Al3PAsSb (C222, orthorhombic) was studied in r2SCAN+rVV10, where its average electron effective mass equals 0.31 m₀.
Within r2SCAN+D3(BJ)+SOC, TiMoN2 (Amm2, orthorhombic) (lattice fixed to that of WMoN2) is found to have a DOS near E_F (about ±0.2 eV) of 0.173 states/eV per atom.